crystal, symmetry, theory, result, expt.
titanium monosulfide, Cmcm, r2SCAN meta-GGA, formation energy per atom -1.61 eV atom⁻¹, TiS (P63/mmc): formation enthalpy -65 kcal/mol (298 K)
Sr2BeP2, Cmc2_1, PET-OMat-S (machine-learned potential), minimum optical phonon frequency ω_min at the Γ point (imaginary modes negative) 73.98 cm-1, -
ZrAl2Si2, P-3m1, PET-MAD-S 1.6 (machine-learned potential), isotropic shear modulus μ (Hill approximation) 34.48 GPa; E_VRH 92.85 GPa; elastic constant C11 122.5 GPa; elastic constant C12 87.86 GPa; elastic constant C13 74.29 GPa; elastic constant C33 204.4 GPa, -
H2AsPZrO6, P3, r2SCAN+D3(BJ), formation energy per atom -2.00 eV atom⁻¹, -